Computed values

crystal, symmetry, theory, result, experimental value
N2NaRe, "P-6m2, hexagonal", r2SCAN, density 9.41 g cm⁻³; decomposition energy (negative if stable) 13 meV/atom; cohesive energy (E_coh) 4.99 eV atom⁻¹, -
Hf2Se6Ta, "P-31m, trigonal", r2SCAN+D4, density 7.65 g cm⁻³; decomposition energy (negative if stable) 47 meV/atom; density of states at the Fermi energy 0.39 per eV per atom, -
Ba4Hf3O12, "C2/m, monoclinic", r2SCAN+rVV10, density 7.48 g cm⁻³; decomposition energy (negative if stable) 72 meV/atom; cohesive energy (E_coh) 6.54 eV atom⁻¹, -
BiP7, "P213, cubic", r2SCAN, density 3.03 g cm⁻³; cohesive energy (E_coh) 3.23 eV atom⁻¹, -
Ga3Pt5, "Cmmm, orthorhombic", r2SCAN, density 16.53 g cm⁻³; decomposition energy (negative if stable) 23 meV/atom; cohesive energy (E_coh) 5.20 eV atom⁻¹; density of states at the Fermi energy 0.31 per eV per atom, -
CsRbHf4Zr4N10, P2/m, r2SCAN, density 8.69 g cm⁻³; decomposition energy (negative if stable) 30 meV/atom; cohesive energy (E_coh) 6.55 eV atom⁻¹; density of states at the Fermi energy 0.16 per eV per atom, -
MoSn15Ge8Si7As, P1, r2SCAN, density 5.08 g cm⁻³; decomposition energy (negative if stable) 224 meV/atom; cohesive energy (E_coh) 3.61 eV atom⁻¹, -
PaCo3, P63/mmc, r2SCAN, density 12.37 g cm⁻³; decomposition energy (negative if stable) 42 meV/atom; cohesive energy (E_coh) 5.27 eV atom⁻¹; density of states at the Fermi energy 0.56 per eV per atom, -
Ta2AlC MAX phase, P63/mmc, r2SCAN, density 11.67 g cm⁻³; decomposition energy (negative if stable) 5 meV/atom; cohesive energy (E_coh) 7.37 eV atom⁻¹; density of states at the Fermi energy 0.31 per eV per atom, density 11.82 g/cm³
Mg3Ni2, "P4132, cubic", r2SCAN, density 4.13 g cm⁻³; decomposition energy (negative if stable) 99 meV/atom; cohesive energy (E_coh) 2.92 eV atom⁻¹; density of states at the Fermi energy 0.64 per eV per atom, -
C3MoZr2, "P63/mmc, hexagonal", r2SCAN, density 7.28 g cm⁻³; decomposition energy (negative if stable) 1 meV/atom; cohesive energy (E_coh) 7.36 eV atom⁻¹; density of states at the Fermi energy 0.02 per eV per atom, -
AuGa, "Pnma, orthorhombic", r2SCAN, density 12.48 g cm⁻³; decomposition energy (negative if stable) -19 meV/atom; cohesive energy (E_coh) 3.35 eV atom⁻¹; density of states at the Fermi energy 0.24 per eV per atom, -
Sr2VSbO6, Cmc21, r2SCAN, density 4.41 g cm⁻³; decomposition energy (negative if stable) 38 meV/atom; cohesive energy (E_coh) 5.48 eV atom⁻¹, -
Li2O7W2, "P21/c, monoclinic", r2SCAN, density 5.95 g cm⁻³; decomposition energy (negative if stable) 32 meV/atom; cohesive energy (E_coh) 5.90 eV atom⁻¹, -
B2C14CsLi, "Amm2, orthorhombic", r2SCAN, density 2.52 g cm⁻³; cohesive energy (E_coh) 6.86 eV atom⁻¹, -
NaNi4O15Sr6, "R32, rhombohedral", r2SCAN, density 5.23 g cm⁻³; decomposition energy (negative if stable) 8 meV/atom; cohesive energy (E_coh) 4.85 eV atom⁻¹; density of states at the Fermi energy 0.40 per eV per atom, -
Tb2Sc2SnSiO, C2/m, r2SCAN, density 6.49 g cm⁻³; decomposition energy (negative if stable) 2 meV/atom; density of states at the Fermi energy 0.48 per eV per atom, -
Cl6RuTi, "Fdd2, orthorhombic", r2SCAN+U, density 3.41 g cm⁻³; decomposition energy (negative if stable) 21 meV/atom, -
Au2HfAl, Fm-3m, r2SCAN, density 14.02 g cm⁻³; decomposition energy (negative if stable) 51 meV/atom; cohesive energy (E_coh) 4.72 eV atom⁻¹; density of states at the Fermi energy 0.26 per eV per atom, -
Sr3YScO6, R-3c, r2SCAN, density 5.00 g cm⁻³; decomposition energy (negative if stable) 29 meV/atom; cohesive energy (E_coh) 6.15 eV atom⁻¹, -
CuLuSe2, "P63mc, hexagonal", r2SCAN, density 7.37 g cm⁻³; decomposition energy (negative if stable) 19 meV/atom; cohesive energy (E_coh) 4.67 eV atom⁻¹, "CuLuSe2 (trigonal, P-3): density 7.35 g/cm³ (X-ray)"
B2 LuIr, Pm-3m, r2SCAN, density 16.43 g cm⁻³; decomposition energy (negative if stable) -99 meV/atom; cohesive energy (E_coh) 6.74 eV atom⁻¹; density of states at the Fermi energy 0.31 per eV per atom, -
K4O13W4, "Cmcm, orthorhombic", r2SCAN, density 6.59 g cm⁻³; decomposition energy (negative if stable) 12 meV/atom; cohesive energy (E_coh) 5.79 eV atom⁻¹; density of states at the Fermi energy 0.16 per eV per atom, -
Mo3O12Y2, "C2/c, monoclinic", r2SCAN, density 4.80 g cm⁻³; decomposition energy (negative if stable) -16 meV/atom; cohesive energy (E_coh) 6.21 eV atom⁻¹, "Mo3O12Y2 (tetragonal, P-421m): density 4.79 g/cm³"
CsGa4Si8Sn2Zr14, "Immm, orthorhombic", r2SCAN, density 6.10 g cm⁻³; cohesive energy (E_coh) 5.49 eV atom⁻¹; density of states at the Fermi energy 0.496 per eV per atom, -
CuInS4Ta2, "P3m1, trigonal", r2SCAN+rVV10, density 7.59 g cm⁻³; decomposition energy (negative if stable) 38 meV/atom; cohesive energy (E_coh) 5.43 eV atom⁻¹; density of states at the Fermi energy 0.21 per eV per atom, -
Hf2HgN2Sc, "P63/mmc, hexagonal", r2SCAN, density 11.76 g cm⁻³; decomposition energy (negative if stable) 37 meV/atom; cohesive energy (E_coh) 5.90 eV atom⁻¹; density of states at the Fermi energy 0.32 per eV per atom, -
Nb8Co2Al9, P-6m2, r2SCAN, density 6.23 g cm⁻³; decomposition energy (negative if stable) 4 meV/atom; cohesive energy (E_coh) 5.34 eV atom⁻¹; density of states at the Fermi energy 0.46 per eV per atom, -
GaKTe2, "I4/mcm, tetragonal", r2SCAN, density 4.63 g cm⁻³; decomposition energy (negative if stable) -38 meV/atom; cohesive energy (E_coh) 2.90 eV atom⁻¹, -
HKMg2O12RhSb3, "P-1, triclinic", r2SCAN, density 5.09 g cm⁻³; decomposition energy (negative if stable) 18 meV/atom; cohesive energy (E_coh) 4.50 eV atom⁻¹, -
CsLuN6Y2Zr2, "P-3m1, trigonal", PBEsol, density 7.16 g cm⁻³; decomposition energy (negative if stable) 30 meV/atom, -
Ba2PdGeO6, Fm-3m, r2SCAN+rVV10, density 7.30 g cm⁻³; decomposition energy (negative if stable) 137 meV/atom; cohesive energy (E_coh) 5.00 eV atom⁻¹; density of states at the Fermi energy 0.40 per eV per atom, -